Simulation summary

Q: What does r2SCAN give for C1b PtMnSb (remark: without LO-TO splitting)?
A: The highest-frequency Γ mode without LO–TO splitting is 184 cm⁻¹.

Q: What does SevenNet-l3i5+D3(BJ) (machine-learned potential) give for LuLiH2F2 [R3m] (remark: without LO-TO splitting)?
A: The highest-frequency Γ mode without LO–TO splitting is 1346 cm⁻¹.

Q: What does MACE-MPA-0 (machine-learned potential) give for Rb2NiTe2 [Immm] (+2% uniaxial strain along [010], other dimensions held) (remark: without LO-TO splitting)?
A: The highest-frequency Γ mode without LO–TO splitting is 220 cm⁻¹.

Task: estimate the PBEsol result for InBNSb [P3m1, trigonal] (+1.2% biaxial strain parallel to (0001)) (remark: without LO-TO splitting).
Answer: highest-frequency Γ mode without LO–TO splitting 848 cm⁻¹

Q: What does PET-OMat-S (machine-learned potential) give for La2O2Se (lanthanum oxyselenide) [P-3m1, trigonal] (-1% biaxial strain parallel to (0001)) (remark: without LO-TO splitting)?
A: The highest-frequency Γ mode without LO–TO splitting is 370 cm⁻¹.

Q: What does PET-OMAD-S (machine-learned potential) give for SiGe7 [P3m1, trigonal] (uniaxially strained by -4.5% along [0001]) (remark: without LO-TO splitting)?
A: The highest-frequency Γ mode without LO–TO splitting is 401 cm⁻¹.

Q: What does MACE-MPA-0 (machine-learned potential) give for Ru4SiGe [P-6m2] (remark: without LO-TO splitting)?
A: The highest-frequency Γ mode without LO–TO splitting is 309 cm⁻¹.

Task: estimate the PET-MAD-S 1.6 (machine-learned potential) result for CdTl2GeTe4 [I-42m, tetragonal] (ε = +2% along [001], all other strain components zero) (remark: without LO-TO splitting).
Answer: highest-frequency Γ mode without LO–TO splitting 217 cm⁻¹

Q: What does LDA give for GeSi5 [Imm2] (at 6 GPa) (remark: without LO-TO splitting)?
A: The highest-frequency Γ mode without LO–TO splitting is 543 cm⁻¹.

Task: estimate the PBEsol result for Ru (ruthenium) (-0.75% biaxial strain parallel to (10-10)) (remark: without LO-TO splitting).
Answer: highest-frequency Γ mode without LO–TO splitting 283 cm⁻¹

Task: estimate the PBEsol result for TiSiO4 (titanium orthosilicate) [Cmmm, orthorhombic] (cell parameters taken from SnSiO4) (remark: without LO-TO splitting).
Answer: highest-frequency Γ mode without LO–TO splitting 756 cm⁻¹

Q: What does EAM (force field) give for B2 NiAl [Pm-3m] (+2% uniaxial strain along [111]) (remark: without LO-TO splitting)?
A: The highest-frequency Γ mode without LO–TO splitting is 326 cm⁻¹.